compound	system	functional	lower limit of the transition-state imaginary frequency [1/cm]
hydroxylated α-cristobalite SiO2(101) with 4.9 single silanols per nm²	reaction O-MoCl4* + N2H4 → O-MoCl3(NHNH2)* + HCl (co-reactant's ligand exchange; following O-H* + MoCl5 → O-MoCl4* + HCl; the grafted Mo is bonded to one O of the surface), surface cell area 1.63 nm²	r²SCAN+rVV10	139